DFT results

Within r2SCAN, La2P3Pt6 in #141 is found to have an occupation n_5d per La atom of 2.1, an occupied La 5d band center relative to the Fermi level of -3.60 eV, an occupation n_4f per La atom of 0.2, an occupied La 4f band center relative to the Fermi level of -2.50 eV, an occupation n_5d per Pt atom of 8.9 and an occupied Pt 5d band center relative to the Fermi level of -3.72 eV.